With DFT (r2SCAN), we obtain for Sr4GeO3 (space group Cmcm, orthorhombic) a bulk modulus of 66 GPa.

Calculations on Ni2IrPt2Cu9Ga2 (space group P2/m, monoclinic) with r2SCAN+rVV10 yield a bulk modulus of 198 GPa.

With r2SCAN+rVV10, we obtain for ordered Na0.5Li1.5Si2O5 (space group C2/m, monoclinic) a bulk modulus of 55 GPa.

With DFT (r2SCAN), we obtain for SmNi4Sn2 (space group I4/mcm) a bulk modulus of 136 GPa.

With DFT (r2SCAN), we obtain for MgAg6In (space group P4/mmm, tetragonal) a bulk modulus of 92 GPa.

Calculations on ScHfAsP (space group R3m, rhombohedral) with r2SCAN+rVV10 yield a bulk modulus of 120 GPa.

With DFT (PBEsol), we obtain for Ta5Te4 (space group I4/m, tetragonal) a bulk modulus of 100 GPa.

With DFT (r2SCAN), we obtain for Cs2Ba5Nb6O21 (space group R-3m, rhombohedral) a bulk modulus of 80 GPa.

Calculations on Ba3CaLa2Fe6O16 (space group P4mm) with r2SCAN+U yield a bulk modulus of 141 GPa.

Calculations on K2VSbS5 (space group Pnma) with r2SCAN+rVV10 yield a bulk modulus of 17 GPa.

Calculations on SrCdGe (space group Pnma) with r2SCAN+rVV10 yield a bulk modulus of 51 GPa.

Calculations on Pb4HfTi3O16 (space group P2/c) with r2SCAN+rVV10 yield a bulk modulus of 158 GPa.

With DFT (r2SCAN), we obtain for Mg3WN4 (space group Pm, monoclinic) a bulk modulus of 133 GPa.

With DFT (r2SCAN), we obtain for Zr2N2Te (space group P6_3/mmc, hexagonal) a bulk modulus of 140 GPa.

With DFT (r2SCAN), we obtain for LaTa2O6 (space group C2/m, monoclinic) a bulk modulus of 141 GPa.

Calculations on Cu5O5N (space group P-1, triclinic) with r2SCAN+U+rVV10 yield a bulk modulus of 61 GPa.

With DFT (r2SCAN), we obtain for Er2Rh9B6 (space group P6/mmm) a bulk modulus of 222 GPa.

With r2SCAN+rVV10, we obtain for NaF (space group P6_3/mmc, hexagonal) a bulk modulus of 56 GPa. In the lab, NaF (Fm-3m) shows a bulk modulus of 46.5 GPa (ultrasonic).

With DFT (PBEsol), we obtain for Ba3BeO3(O2) (space group P2_1, monoclinic) a bulk modulus of 53 GPa.

Calculations on LiVO3 (space group P-1, triclinic) with r2SCAN+U yield a bulk modulus of 46 GPa.

With DFT (r2SCAN), we obtain for spinel HgAl2S4 a bulk modulus of 88 GPa.

With DFT (r2SCAN), we obtain for TlLu7Ge4O20 (space group Pc) a bulk modulus of 94 GPa.

Calculations on La3Ni4Br (space group R-3m, rhombohedral) with DFT (r2SCAN) yield a bulk modulus of 63 GPa.

Calculations on GeSeS (space group P42/nmc) with r2SCAN+D4 yield a bulk modulus of 20 GPa.